DFT results

one H2 molecule on free-standing monolayer h-BN with a triangular nine-atom hole (six B and three N) whose 9 rim atoms each carry one H, at the equilibrium physisorption geometry; r2SCAN+rVV10; minimum H(molecule)–B(membrane) separation 3.23 Å; H-H bond length in the molecule 0.745 Å; largest shift in position of a sheet atom 0.02 Å; M_tot (spin) 0.00 μB